Hf5Ru4Zn (space group P4/mmm), (110)-oriented surface, 9.1 Å film by r2SCAN+SOC → calculated band-gap energy 0.00 eV
CsInBr3 (space group Fm-3m), (110)-oriented surface, 12.1 Å film by HISS → calculated band-gap energy 1.72 eV